crystal & symmetry & system & theory & theoretical band gap [eV] \\
\hline
NiCo2Rb2S4 & Fmmm & - & HSE12s & 2.74 \\
Pb2HgS3 & C2/m & - & HSE06 hybrid DFT & 1.17 \\
HfNa2I6 & R-3 & - & GW (G0W0 from r²SCAN) & 4.07 \\
BiSc2S & R-3m & (11-20) surface plane, 3.8 Å slab & r2SCAN meta-GGA & 0.00 \\
Zn5SeTe4 & I-4m2 & (100) surface plane, 8.5 Å slab & vdW-DF2 & 1.35 \\
Bi2AuSb & R-3m & - & r²SCAN-L & 0.00 \\
CoFe4 & P-3m1 & (10-10) surface plane, 6.3 Å slab & r2SCAN meta-GGA & 0.00 \\
Ni5Pt6Mo & Immm & (001) surface plane, 17.1 Å slab & DFT (PBEsol) & 0.00 \\
Cu2RhMg3 & P4/mmm & (110) surface plane, 8.9 Å slab & HISS & 0.00 \\
Y2SiSe & R-3m & (11-20) surface plane, 6.1 Å slab & DFT-LDA & 0.00 \\
La3B2N4 & Immm & (100) surface plane, 5.4 Å slab & N12 & 0.00 \\
AgFeZr4 & - & (110) film, ~9 Å thick, outermost Zr replaced by Ta & vdW-DF-cx & 0.00 \\
YNi2Cu & R-3m & (11-20) surface, 8.1 Å film & SOGGA & 0.00 \\
Ni3In4 & C2/m & (001) surface, 14.7 Å film & vdW-DF3-opt2 & 0.00 \\
Sn3In5Au2Cu2 & Fmm2 & - & DFT-LDA & 0.00 \\
Ti2WB2 & P4/mbm & (100) surface, 6.0 Å film & r2SCAN meta-GGA & 0.00 \\